First-principles data

With r2SCAN+rVV10 with HSE06 band edges, we obtain for RbPrSe₂(0001) on PbI₂(0001) [4H polytype] (remark: 4f levels left out) a valence offset (film less substrate) of 2.65 eV and a conduction offset (film less substrate) of 2.96 eV. With r2SCAN+rVV10, we obtain for the Rh(111)/RhF₃(011̄2) interface a shortest distance across of 2.21 Å and an interface dipole of -2.97 eV. Calculations on Sb(0001) deposited on CaCO₃(101̄4) (calcite structure) with r2SCAN+rVV10 (remark: this method failed a lab check: a work of adhesion's change between two substrates) yield a work of separation of 0.270 J/m² and a work of adhesion (at most twice the metal's surface energy) of 0.269 J/m². Calculations on the Ca₄P₂O(001)/SrF₂(110) interface, lattice match 2 with r2SCAN+rVV10 yield a work of separation of 0.710 J/m², a shortest distance across of 2.30 Å and an interface dipole of 1.65 eV. With r2SCAN+rVV10 with HSE06 band edges, we obtain for Bi₂Se₃(0001) on GaAs(111)B a valence offset (film less substrate) of -1.28 eV and a conduction offset (film less substrate) of -2.36 eV. With r2SCAN+rVV10, we obtain for the ZnAl₂S₄(110)/SrTiO₃(110) interface a work of separation of 0.901 J/m², a shortest distance across of 1.73 Å and an interface dipole of 0.418 eV. Calculations on the LaSb(100)/HfN(100) interface with r2SCAN+rVV10 yield a work of separation of 1.48 J/m², a shortest distance across of 2.85 Å and a contact potential of 1.61 eV. With r2SCAN+rVV10, we obtain for the Al₂TiO₅(010)/InGaP₂(100) [zincblende (110)] interface a work of separation of 0.373 J/m², a shortest distance across of 2.25 Å and an interface dipole of -0.0266 eV. With r2SCAN+rVV10, we obtain for Fm-3m TiN(100) on I-42d CuInTe2(110), fit 3 (remark: this method failed a lab check: work of separation) a work of separation of 0.800 J/m². Calculations on the Nb₅Se₄(100)/SiS₂(100) interface with r2SCAN+rVV10 yield a shortest distance across of 2.69 Å and an interface dipole of 0.277 eV. Calculations on the In₀.₈₁₂₅Ga₀.₁₈₇₅As₀.₅P₀.₅/In₀.₄₃₇₅Al₀.₁₈₇₅Ga₀.₃₇₅As heterojunction on InP(001) with HSE06 + spin-orbit coupling yield an electron barrier from the first layer into the second of 0.0784 eV, a hole barrier from the first layer into the second of -0.0986 eV, a theoretical first layer's gap of 0.938 eV and a theoretical second layer's gap of 0.918 eV. Calculations on P4/nmm ThOTe(001) on Fm-3m LiF(100) with r2SCAN+rVV10 yield a work of separation of 0.235 J/m², a shortest distance across of 3.20 Å and an interface dipole of 0.0701 eV. With r2SCAN with HSE06 band edges, we obtain for Sb on Ge(111) (remark: this method failed a lab check: a barrier's change between two contacts on one III–V crystal; this method failed a lab check: a barrier's change between two nitrides or other such compounds on Si or Ge) an electron barrier of 0.384 eV and a hole barrier of 0.269 eV. Calculations on the As₂Se₃(010)/Ba₃P₄(110) interface with r2SCAN+rVV10 yield a work of separation of 0.657 J/m², a shortest distance across of 2.34 Å and an interface dipole of 1.74 eV. Calculations on F-43m GaAs(100) on Pnma CaSnO3(010), fit 3 with r2SCAN+rVV10 yield a work of separation of 1.60 J/m², a shortest distance across of 1.94 Å and an interface dipole of 0.162 eV. With r2SCAN, we obtain for hexagonal AlHf₄N₃ (P6₃/mmc, #194) a bulk modulus of 205 GPa.